LuOs2 in P63/mmc by r²SCAN -> volume per atom 17.3 Å³ per atom
FrBrF$_{4}$ in Immm, no. 71 by r²SCAN -> closest Br–F contact distance 1.91 Å, closest Fr–F contact distance 3.07 Å
SrYbSi4N7 in P63mc by r2SCAN shifted to the HSE06 gap -> refractive index n (λ → ∞) 1.98, high-frequency relative permittivity 3.94, optical constant n at 589 nm 2.01, double refraction at long wavelengths 0.009, birefringence at 589 nm 0.012, ν$_{d}$ 45
Cu3Zn in Imm2 by r²SCAN -> DOS(E$_{F}$) 0.26 per eV per atom
ZrTa$_{5}$Mo$_{6}$ in Immm, no. 71 by r²SCAN -> N_4d(E$_{F}$) of Zr in states/(eV·Zr atom) 0.67, N_5d(E$_{F}$) of Ta in states/(eV·Ta atom) 0.46, N_4d(E$_{F}$) of Mo in states/(eV·Mo atom) 0.86
Li$_{3}$BaCrN$_{3}$ in R$\bar{3}$, no. 148 by r²SCAN -> computed E$_{g}$^dir 0.30 eV
BaIn$_{7}$Sn$_{5}$ in Imm2, no. 44 by r²SCAN -> average QTAIM atomic volume of Ba 30.9 Å^3, average QTAIM atomic volume of In 28.3 Å^3, average QTAIM atomic volume of Sn 30.3 Å^3
GePSe in Pnna, no. 52 by r2SCAN+rVV10 -> in-plane m$_{e}$* 0.93 mₑ, conduction-band density-of-states effective mass 1.0 mₑ, conduction band effective density of states N$_{c}$ at 300 K 2.7e+19 cm⁻³, energy separation to the next conduction band 0.16 eV, hole effective mass 0.87 mₑ, in-plane hole mass 0.91 mₑ
α-mercuric chromate by r²SCAN -> average Bader charge of Hg 1.27 e, average Bader charge of Cr 2.20 e, average Bader charge of O -0.87 e
SrTi$_{11}$O$_{20}$ in P$\bar{1}$, no. 2 by r2SCAN+U -> elastic stiffness constant C$_{24}$ 3.5 GPa, elastic stiffness constant C$_{25}$ -0.2 GPa, elastic stiffness constant C$_{26}$ 13.6 GPa, elastic stiffness constant C$_{34}$ 5.4 GPa, elastic stiffness constant C$_{35}$ -3.6 GPa, elastic stiffness constant C$_{36}$ 4.9 GPa
β-zirconium oxide phosphate by r2SCAN shifted to the HSE06 gap -> refractive index n (λ → ∞) 1.76, high-frequency relative permittivity 3.11, optical constant n at 589 nm 1.79, double refraction at long wavelengths 0.135, birefringence at 589 nm 0.147, ν$_{d}$ 45
NdCrO4 in I41/amd by r2SCAN+U -> ρ$_{calc}$ 5.02 g/cc
Tl$_{2}$CoI$_{4}$ in P2$_{1}$/m, no. 11 by r2SCAN+U+rVV10 -> magnetic moment per atom 0.00 μB per atom
RhIrAl$_{2}$ in P4/mmm, no. 123 by r²SCAN (remark: metallic, and in good metals electrons carry most of the heat) -> Pugh ratio (K/G) 1.94, longitudinal sound velocity 6.01 km s⁻¹, transverse sound velocity 3.32 km s⁻¹, mean acoustic wave velocity 3.70 km s⁻¹, θ$_{D}$ 465 K, minimum lattice thermal conductivity κ$_{min}$ 1.3 W/m-K
K$_{4}$Ce$_{3}$InS$_{8}$ in R$\bar{3}$m, no. 166 by r2SCAN+rVV10 -> magnetic moment per atom 0.18 μB per atom
AuTcBr6 in C2/m by HSE -> computed E$_{g}$^dir 1.31 eV
phenakite-type LiGaSiO$_{4}$ by r²SCAN -> modulus of rigidity (G) 43.7 GPa, Young's modulus 114 GPa, Poisson's coefficient ν 0.31, ρ$_{calc}$ 3.45 g/cc, bulk modulus 97.8 GPa, elastic anisotropy (universal index) 0.37
Zr$_{2}$Pt in Pnma, no. 62 by r²SCAN -> absorption cross section per particle volume (C$_{abs}$/V) for a small sphere immersed in water, 400 to 700 nm 14 μm²/μm³, absorption cross section per particle volume (C$_{abs}$/V) for a small sphere immersed in water, 700 to 1350 nm 4.8 μm²/μm³
CaMg$_{3}$O$_{4}$ in Pmmm, no. 47 by r²SCAN -> electron effective mass 0.37 mₑ
TlSr$_{2}$YCu$_{2}$O$_{7}$ in Pmm2, no. 25 by r²SCAN -> E(VB) − E(VB−1) in the spin channel of the valence-band maximum 0.00 eV
MgGa$_{8}$Al$_{2}$ in P$\bar{1}$, no. 2 by r²SCAN -> electric field gradient V$_{zz}$ at Mg -0.61 ×10²¹ V/m², η$_{Q}$(Mg) 0.19, unsigned quadrupole coupling constant (QCC) of Mg 2.93 MHz, highest Mg NQR frequency 0.873 MHz, electric field gradient V$_{zz}$ at Al 0.55 ×10²¹ V/m², η$_{Q}$(Al) 0.16
Na$_{2}$SrNpF$_{8}$ in I$\bar{4}$m2, no. 119 by r²SCAN -> saturation magnetisation μ_0M_s 0.20 T
Sc$_{6}$PtSn$_{2}$ in P$\bar{6}$2m, no. 189 by r²SCAN -> mean imaginary dielectric constant ε₂ due to interband transitions at wavelengths of 800 to 2500 nm 27
Ta$_{5}$GaP$_{2}$ in I4/mcm, no. 140 by r²SCAN -> tantalum 5d occupation number per atom 4.1, centroid of the occupied Ta 5d PDOS (E$_{F}$ = 0) -3.13 eV, gallium 4s occupation number per atom 1.1, centroid of the occupied Ga 4s PDOS (E$_{F}$ = 0) -7.97 eV, gallium 4p occupation number per atom 2.6, centroid of the occupied Ga 4p PDOS (E$_{F}$ = 0) -3.46 eV
Pd$_{5}$Pt$_{6}$Ag in Immm, no. 71 by r²SCAN -> elastic stiffness constant C$_{44}$ 68.7 GPa, elastic stiffness constant C$_{55}$ 99.9 GPa, elastic stiffness constant C$_{66}$ 70.3 GPa
Ni7Rh3 in C2/m by r²SCAN -> bulk modulus 225 GPa
ScPdCu$_{4}$ in F$\bar{4}$3m, no. 216 by r²SCAN -> electric field gradient V$_{zz}$ at Sc 0.00 ×10²¹ V/m², electric field gradient V$_{zz}$ at Pd 0.00 ×10²¹ V/m², electric field gradient V$_{zz}$ at Cu -2.92 ×10²¹ V/m², η$_{Q}$(Cu) 0.00, unsigned quadrupole coupling constant (QCC) of Cu 15.6 MHz, highest Cu NQR frequency 7.78 MHz
lanthanum fluoride (LaF$_{3}$) in Pmmn, no. 59 by r²SCAN -> electron effective mass 6.80 mₑ
Pd$_{8}$AuSi$_{2}$ in Immm, no. 71 by r²SCAN -> DOS(E$_{F}$) 0.37 per eV per atom
Ba$_{2}$NF in P$\bar{3}$m1, no. 164 by r2SCAN shifted to the HSE06 gap -> refractive index at 589 nm (E ⊥ c) 2.54, refractive index along the c axis at 589 nm 2.42
TiFeRhAl in F$\bar{4}$3m, no. 216 by r²SCAN -> modulus of rigidity (G) 135 GPa, Young's modulus 334 GPa, Poisson's coefficient ν 0.24, ρ$_{calc}$ 7.46 g/cc, bulk modulus 212 GPa, elastic anisotropy (universal index) 0.00
CsUWO$_{6}$ in Imma, no. 74 by r2SCAN+U -> heat of formation -2.77 eV/atom